DFT results

Th4Ge3Bi in Cmcm, #63; r2SCAN+rVV10; calculated VBM–CBM gap: 0.0 eV
Sr6TiSi5O18 in C2; r2SCAN+rVV10; calculated VBM–CBM gap: 4.7 eV
gallium sesquisulfide in C2/m, #12; DD-RSH-CAM with spin-orbit coupling; calculated VBM–CBM gap: 1.9 eV; vs expt.: Ga2S3 (α, monoclinic, Cc): optical gap 3.44 eV
GeNb2Te4 in P2/m; DFT-HSE06; calculated VBM–CBM gap: 0.0 eV